Computed values

| Formula | Symmetry | System | Method | Remark | Result |
|---|---|---|---|---|---|
| Au4Al | P213 | r2SCAN structure | DFT-PBEsol | - | ρ₀λ product (constant mean free path approximation) 20.8 ×10⁻¹⁶ Ω m² |
| A15 Mo3Si | Pm-3n | r2SCAN structure | hybrid DFT (HSE06) | - | ρ₀λ product (constant mean free path approximation) 9.62 ×10⁻¹⁶ Ω m² |
| Zr5Sn3C | P63/mcm | at the r2SCAN equilibrium geometry | hybrid DFT (HSE06) | - | a-axis ρ₀λ figure of merit in the constant-mean-free-path approximation 32.3 ×10⁻¹⁶ Ω m²; resistivity–mean free path product for transport along c, constant-λ approximation 14.7 ×10⁻¹⁶ Ω m²; ρ0λ from the directionally averaged conductivity in the constant-mean-free-path approximation 23.1 ×10⁻¹⁶ Ω m² |
| LiYCu2P2 | P-3m1 | at the r2SCAN equilibrium geometry | hybrid DFT (HSE06) | its Fermi surface is small, so slight doping could change this greatly | a-axis ρ₀λ figure of merit in the constant-mean-free-path approximation 157 ×10⁻¹⁶ Ω m²; resistivity–mean free path product for transport along c, constant-λ approximation 148 ×10⁻¹⁶ Ω m²; ρ0λ from the directionally averaged conductivity in the constant-mean-free-path approximation 154 ×10⁻¹⁶ Ω m² |
| Ti2PbC | P63/mmc | at the r2SCAN equilibrium geometry | LAK | - | a-axis ρ₀λ figure of merit in the constant-mean-free-path approximation 9.42 ×10⁻¹⁶ Ω m²; resistivity–mean free path product for transport along c, constant-λ approximation 36.6 ×10⁻¹⁶ Ω m²; ρ0λ from the directionally averaged conductivity in the constant-mean-free-path approximation 12.5 ×10⁻¹⁶ Ω m² |
| Y3GaC | Pm-3m | at the r2SCAN equilibrium geometry | LAK | its Fermi surface is small, so slight doping could change this greatly | ρ₀λ product (constant mean free path approximation) 239 ×10⁻¹⁶ Ω m² |
| YSn2 | Cmcm | r2SCAN structure, axes c < a < b | r²SCAN + SOC | - | a-axis ρ₀λ figure of merit in the constant-mean-free-path approximation 17.8 ×10⁻¹⁶ Ω m²; b-axis ρ₀λ figure of merit in the constant-mean-free-path approximation 21.7 ×10⁻¹⁶ Ω m²; resistivity–mean free path product for transport along c, constant-λ approximation 12.5 ×10⁻¹⁶ Ω m²; ρ0λ from the directionally averaged conductivity in the constant-mean-free-path approximation 16.5 ×10⁻¹⁶ Ω m² |
| NiAs-type RhBi | P63/mmc | r2SCAN structure | hybrid DFT (HSE06) | the lattice has imaginary phonons at 295 K in one or more functionals | a-axis ρ₀λ figure of merit in the constant-mean-free-path approximation 8.54 ×10⁻¹⁶ Ω m²; resistivity–mean free path product for transport along c, constant-λ approximation 14.0 ×10⁻¹⁶ Ω m²; ρ0λ from the directionally averaged conductivity in the constant-mean-free-path approximation 9.82 ×10⁻¹⁶ Ω m² |
| Nb5Sb4 | I4/m | at the r2SCAN equilibrium geometry | DFT-PBEsol | - | a-axis ρ₀λ figure of merit in the constant-mean-free-path approximation 27.3 ×10⁻¹⁶ Ω m²; resistivity–mean free path product for transport along c, constant-λ approximation 19.8 ×10⁻¹⁶ Ω m²; ρ0λ from the directionally averaged conductivity in the constant-mean-free-path approximation 24.2 ×10⁻¹⁶ Ω m² |
| BaPt2Ga2 | P21/c | relaxed using the r2SCAN functional, b the shortest axis and a the longest | DFT (r2SCAN) | - | ρ0λ from the directionally averaged conductivity in the constant-mean-free-path approximation 30.8 ×10⁻¹⁶ Ω m² |
| cubic Laves phase SrPd2 | Fd-3m | at the r2SCAN equilibrium geometry | LAK | - | ρ₀λ product (constant mean free path approximation) 28.9 ×10⁻¹⁶ Ω m² |
| B20 CoSi | P213 | - | r²SCAN + SOC | not checked against measurements | ρ₀λ product (constant mean free path approximation) 115 ×10⁻¹⁶ Ω m² |
| niobium tetratelluride | P4/mcc | at the r2SCAN equilibrium geometry | DFT-PBEsol | without dispersion, so weakly bound layers or chains may lie too far apart | a-axis ρ₀λ figure of merit in the constant-mean-free-path approximation 76.3 ×10⁻¹⁶ Ω m²; resistivity–mean free path product for transport along c, constant-λ approximation 22.7 ×10⁻¹⁶ Ω m²; ρ0λ from the directionally averaged conductivity in the constant-mean-free-path approximation 42.6 ×10⁻¹⁶ Ω m² |
| B2 MgRh | - | - | RPBE | not checked against measurements | ρ₀λ product (constant mean free path approximation) 8.08 ×10⁻¹⁶ Ω m² |
| LuZn12 | I4/mmm | at the r2SCAN equilibrium geometry | hybrid DFT (HSE06) | - | a-axis ρ₀λ figure of merit in the constant-mean-free-path approximation 20.0 ×10⁻¹⁶ Ω m²; resistivity–mean free path product for transport along c, constant-λ approximation 10.9 ×10⁻¹⁶ Ω m²; ρ0λ from the directionally averaged conductivity in the constant-mean-free-path approximation 15.6 ×10⁻¹⁶ Ω m² |
| Ba3Rh4Ge16 | I4/mmm | at the r2SCAN equilibrium geometry | LAK | - | a-axis ρ₀λ figure of merit in the constant-mean-free-path approximation 18.4 ×10⁻¹⁶ Ω m²; resistivity–mean free path product for transport along c, constant-λ approximation 31.9 ×10⁻¹⁶ Ω m²; ρ0λ from the directionally averaged conductivity in the constant-mean-free-path approximation 21.5 ×10⁻¹⁶ Ω m² |